DFT results

[r²SCAN+rVV10] lanthanum-doped ZrO₂, antipolar orthorhombic phase (Pbca), 6.25% of cation sites doped, 1.56% of oxygen sites vacant as compensation, polar-phase (111) in-plane lattice, ε_∥ = +3%, this phase in its lowest-energy epitaxial orientation, single quasirandom Zr₃₀La₂O₆₃ supercell (remark: not checked against measurements): calculated bandgap (counting any defect levels) = 4.10 eV
[HISS] Cu on Si's site near the interface of pseudomorphic Si0.75Ge0.25 on Si(001), 2.0 Å into the Si0.75Ge0.25 from interface 1, at a site bonded to 4 Si (remark: one site in one model; one charge is only metastable): E(+1/0) − E_V, with E_V of Si₀.₇₅Ge₀.₂₅ = -0.01 eV, E(-2/-3) − E_V, with E_V of Si₀.₇₅Ge₀.₂₅ = 1.32 eV
[HSE06 on r²SCAN geometries] bulk BAs (F-43m) in which Se substitutes for 3.12% of the As (N_Se = 1.1×10²¹ cm⁻³), periodic charge-neutral doping, pristine r2SCAN lattice constants, SOC not included (remark: this method missed its lab check): calculated E_g(doped) − E_g(undoped), taken between host-like band edges = -0.037 eV
[ωB97X-D3(BJ)] reactant complex of the gas-phase reaction CoCp(CO)2 + Si(OH)(OSiH3)3 → Co(OH)(CO)2 + Si(OSiH3)3(cyclo[CHCHCHCHCH]), singlet; second reactant: a molecular model of a lone silanol; surface modeled: silica: S_rel (298 K, 1 bar, separated reactants as zero) = -204.5 J/(mol K), net Hirshfeld charge on the first reactant moiety = 0.11 e
[r²SCAN on r²SCAN+rVV10 geometries] Sb-doped 2H-WSe₂ (P63/mmc, 6.25% of Se sites substituted, 2.0×10²¹ cm⁻³), layered crystal in bulk form, neutral dopant superlattice, r2SCAN+rVV10 cell parameters of the undoped host, SOC excluded (remark: not checked against measurements): free-hole density normalized to the dopant density (p/N_dop) = 1
[r2SCAN] amorphous indium-gallium oxide (2:1 In:Ga), O atom (bonded to 3 In and 1 Ga at 2.00 to 2.29 Å), non-defective cell, melt-quench realization 7 (remark: such values missed their lab check; a learned potential made the glass; the sign means little, as η is near 1): ¹⁷O quadrupole coupling C_Q (eQV_zz/h) = -2.04 MHz, quadrupolar asymmetry = 0.91
[TASK] an O vacancy near the interface of amorphous HfO2 on amorphous In2O3, 0.6 Å into the amorphous In2O3 from interface 1, at a site bonded to 1 Hf + 2 In (remark: one site in one model; one charge is only metastable; the glass itself may hold the carrier; a lower state of another sort isn't counted; a lower structure may be missing; the same calculation in HSE06 missed its lab check): defect level (+2/+1) above E_V of a-In₂O₃ = 2.03 eV
[DD-PBE0 on HSE06 geometries] O₄SiZr [I4₁/amd, no. 141], P-on-Si substitution (P_Si), charge -2, spin 1/2, about C1 symmetry, nucleus: O with 1 P at 1.83 Å and 2 Zr at 2.04 to 2.09 Å, 1.83 Å from the atom with the most spin (remark: this charge is never the stable one; the sign means little, as η is near 1): ¹⁷O nuclear quadrupole coupling e²Qq/h = -2.87 MHz